First-principles data

Calculations on Ag_Pb in clausthalite (PbSe) with HSE06 yield a dNN(Ag–Se) at q = -1 of 2.85 angstrom and a silver displacement from the lattice site in the -1 charge state of 0.27 angstrom.